When RbCuHfSe2S (space group Cmcm) is calculated with DFT (r2SCAN), the mean Bader charge (Rb) is 0.82 e, the mean Bader charge (Cu) is 0.40 e, the mean Bader charge (Hf) is 2.14 e, the mean Bader charge (Se) is -1.10 e and the mean Bader charge (S) is -1.16 e.

We ran DFT (r2SCAN) on rhombohedral Al1 Cr2 S6 Sc1 (space group No. 146) and found that its mean Bader charge (Sc) is 1.88 e, its mean Bader charge (Al) is 2.37 e, its mean Bader charge (Cr) is 1.42 e and its mean Bader charge (S) is -1.18 e.

We ran DFT (r2SCAN) on Ti4Sn(PO4)6 (space group R-3) and found that its mean Bader charge (Ti) is 2.47 e, its mean Bader charge (Sn) is 1.61 e, its mean Bader charge (P) is 3.91 e and its mean Bader charge (O) is -1.46 e.

When orthorhombic Cu3 La1 O7 Sr2 (space group No. 47) is calculated with DFT (r2SCAN), the mean Bader charge (Sr) is 1.62 e, the mean Bader charge (La) is 2.10 e, the mean Bader charge (Cu) is 1.12 e and the mean Bader charge (O) is -1.24 e.

When monoclinic K1 O8 S2 Sb1 (space group No. 14) is calculated with DFT (r2SCAN), the mean Bader charge (K) is 0.91 e, the mean Bader charge (Sb) is 2.14 e, the mean Bader charge (S) is 4.04 e and the mean Bader charge (O) is -1.39 e.

We ran r2SCAN+rVV10 on La6TcCl10 (space group P1) and found that its mean Bader charge (La) is 1.65 e, its mean Bader charge (Tc) is -2.08 e and its mean Bader charge (Cl) is -0.78 e.

We ran DFT (r2SCAN) on hexagonal Co1 Cu1 P2 Sr2 (space group No. 187) and found that its mean Bader charge (Sr) is 1.40 e, its mean Bader charge (Co) is 0.01 e, its mean Bader charge (Cu) is -0.07 e and its mean Bader charge (P) is -1.37 e.

We ran DFT (r2SCAN) on monoclinic O5 Rh1 S1 (space group No. 15) and found that its mean Bader charge (Rh) is 1.76 e, its mean Bader charge (S) is 4.08 e and its mean Bader charge (O) is -1.17 e.

We ran DFT (r2SCAN) on hexagonal Ba3 Cl3 F6 In1 (space group No. 176) and found that its mean Bader charge (Ba) is 1.69 e, its mean Bader charge (In) is 2.17 e, its mean Bader charge (Cl) is -0.80 e and its mean Bader charge (F) is -0.81 e.

We ran DFT (r2SCAN) on tetragonal Hf1 Ru2 Y1 (space group No. 123) and found that its mean Bader charge (Y) is 1.52 e, its mean Bader charge (Hf) is 1.48 e and its mean Bader charge (Ru) is -1.50 e.

We ran DFT (r2SCAN) on Sr2CdUO6 (space group P21/c) and found that its mean Bader charge (Sr) is 1.63 e, its mean Bader charge (Cd) is 1.32 e, its mean Bader charge (U) is 2.91 e and its mean Bader charge (O) is -1.25 e.

When rhombohedral As3 C1 Se4 Y8 (space group No. 166) is calculated with DFT (r2SCAN), the mean Bader charge (Y) is 1.79 e, the mean Bader charge (C) is -2.39 e, the mean Bader charge (As) is -1.95 e and the mean Bader charge (Se) is -1.51 e.

When Cs2KSn2Br7 (space group I4/mmm) is calculated with r2SCAN+rVV10, the mean Bader charge (Cs) is 0.87 e, the mean Bader charge (K) is 0.92 e, the mean Bader charge (Sn) is 1.17 e and the mean Bader charge (Br) is -0.71 e.

We ran DFT (r2SCAN) on rhombohedral Au1 F6 Zn1 (space group No. 148) and found that its mean Bader charge (Zn) is 1.58 e, its mean Bader charge (Au) is 1.93 e and its mean Bader charge (F) is -0.59 e.

When trigonal Mo4 Nb3 Ta2 (space group No. 164) is calculated with DFT (r2SCAN), the mean Bader charge (Ta) is 0.42 e, the mean Bader charge (Nb) is 0.50 e and the mean Bader charge (Mo) is -0.59 e.

When PbCl2-type BaBrCl is calculated with r2SCAN+rVV10, the mean Bader charge (Ba) is 1.59 e, the mean Bader charge (Br) is -0.79 e and the mean Bader charge (Cl) is -0.81 e.

When monoclinic Br6 K2 Tl1 U1 (space group No. 12) is calculated with r2SCAN+U, the mean Bader charge (K) is 0.88 e, the mean Bader charge (Tl) is 0.71 e, the mean Bader charge (U) is 2.02 e and the mean Bader charge (Br) is -0.75 e.

We ran DFT (r2SCAN) on orthorhombic Ir1 Rh2 W1 (space group No. 63) and found that its mean Bader charge (W) is 1.21 e, its mean Bader charge (Rh) is -0.29 e and its mean Bader charge (Ir) is -0.62 e.

When hexagonal Ir3 Nb1 Y2 (space group No. 194) is calculated with DFT (r2SCAN), the mean Bader charge (Y) is 1.66 e, the mean Bader charge (Nb) is 1.05 e and the mean Bader charge (Ir) is -1.46 e.

We ran DFT (r2SCAN) on orthorhombic Au2 Ge1 Pd3 (space group No. 65) and found that its mean Bader charge (Pd) is -0.08 e, its mean Bader charge (Au) is -0.16 e and its mean Bader charge (Ge) is 0.55 e.

When monoclinic La3 Sn1 Zn1 (space group No. 12) is calculated with DFT (r2SCAN), the mean Bader charge (La) is 0.92 e, the mean Bader charge (Zn) is -1.11 e and the mean Bader charge (Sn) is -1.67 e.

We ran DFT (r2SCAN) on orthorhombic Hf1 Mg1 Pt1 (space group No. 62) and found that its mean Bader charge (Mg) is 1.53 e, its mean Bader charge (Hf) is 1.54 e and its mean Bader charge (Pt) is -3.07 e.

We ran DFT (r2SCAN) on Ta2RuPtSn2 (space group I-42d) and found that its mean Bader charge (Ta) is 1.39 e, its mean Bader charge (Ru) is -1.41 e, its mean Bader charge (Pt) is -1.87 e and its mean Bader charge (Sn) is 0.25 e.

We ran DFT (r2SCAN) on Sc3Ir2In3 (space group P-62m) and found that its mean Bader charge (Sc) is 1.56 e, its mean Bader charge (Ir) is -1.86 e and its mean Bader charge (In) is -0.33 e.

We ran r2SCAN+rVV10 on triclinic Cs1 S3 V1 (space group No. 2) and found that its mean Bader charge (Cs) is 0.83 e, its mean Bader charge (V) is 1.57 e and its mean Bader charge (S) is -0.80 e.

When tetragonal Ac1 Cu1 Ga6 (space group No. 123) is calculated with DFT (r2SCAN), the mean Bader charge (Ac) is 1.61 e, the mean Bader charge (Cu) is -0.37 e and the mean Bader charge (Ga) is -0.21 e.

We ran DFT (r2SCAN) on orthorhombic Ca1 Hf1 O8 P2 (space group No. 62) and found that its mean Bader charge (Ca) is 1.67 e, its mean Bader charge (Hf) is 2.85 e, its mean Bader charge (P) is 3.90 e and its mean Bader charge (O) is -1.54 e.

We ran DFT (r2SCAN) on tetragonal Al1 Ga1 Ir2 Mn2 Ta2 (space group No. 115) and found that its mean Bader charge (Ta) is 1.34 e, its mean Bader charge (Mn) is -0.21 e, its mean Bader charge (Ir) is -2.32 e, its mean Bader charge (Ga) is 0.37 e and its mean Bader charge (Al) is 2.01 e.

When HfTiCu2Sn4 (space group P4mm) is calculated with DFT (r2SCAN), the mean Bader charge (Hf) is 1.39 e, the mean Bader charge (Ti) is 1.23 e, the mean Bader charge (Cu) is -0.36 e and the mean Bader charge (Sn) is -0.48 e.

We ran DFT (r2SCAN) on orthorhombic Cu1 Ru1 Sc1 Zn1 (space group No. 47) and found that its mean Bader charge (Sc) is 1.50 e, its mean Bader charge (Ru) is -0.95 e, its mean Bader charge (Cu) is -0.49 e and its mean Bader charge (Zn) is -0.06 e.

When Sc2HfZrO (space group P4/mmm) is calculated with DFT (r2SCAN), the mean Bader charge (Sc) is 1.23 e, the mean Bader charge (Hf) is -1.25 e, the mean Bader charge (Zr) is 0.33 e and the mean Bader charge (O) is -1.54 e.

When orthorhombic Ba3 Bi4 Pd4 (space group No. 71) is calculated with r2SCAN+rVV10, the mean Bader charge (Ba) is 1.30 e, the mean Bader charge (Pd) is -0.65 e and the mean Bader charge (Bi) is -0.33 e.